Calculated properties

| Crystal | Functional | Smallest cross-interface atomic separation [Å] | Interfacial dipole shift [eV] |
|---|---|---|---|
| tetragonal Fe2B(001) on an orthorhombic ZnSiN2(010) substrate | r2SCAN+rVV10 | 1.45 | 1.29 |
| P4/mmm FePt(100) on I-42d CuGaS2(110) | r2SCAN+rVV10 | 2.24 | -0.953 |
| P-3m1 TiTe2(0001) on Fm-3m KI(100) | r2SCAN+rVV10 | 3.76 | 0.251 |
| hexagonal WC(10-10) on a cubic InSb(100) substrate | r2SCAN+rVV10 | 2.23 | 1.29 |
| I4/mmm TiAl3(112) on I-4 ZnGa2S4(100) | r2SCAN+rVV10 | 2.34 | -1.39 |
| hexagonal NbN(10-10) on a monoclinic MgWO4(11-1) substrate | r2SCAN+rVV10 | 2.05 | -0.350 |
| Pnnm NiSb2(101) on P42/mnm GeO2(100) | r2SCAN+rVV10 | 2.32 | -1.35 |
| Fm-3m Al(110) on P21/c LaTaO4(100) | r2SCAN+rVV10 | 1.82 | 1.78 |